Simulation summary

According to HSE06 on r²SCAN geometries, a Ga atom (neighbours O at 1.81, 1.83, 1.86 and 1.94 Å; nearest metal Zn at 2.90 Å; 2.38 Å from the defect) at interstitial H (charge +1; as a hydroxyl; nearest metals Ga at 2.4 Å, Ga at 2.6 Å, Zn at 2.7 Å, Zn at 2.9 Å and In at 3.2 Å) in low-density a-InGaZnO$_{4}$ (ρ = 4.75 g/cm³) (remark: such values missed their lab check; a learned potential made the glass) has a nuclear quadrupole coupling constant C_Q of ⁷¹Ga of 21.5 MHz and an electric-field-gradient (EFG) asymmetry η of 0.22.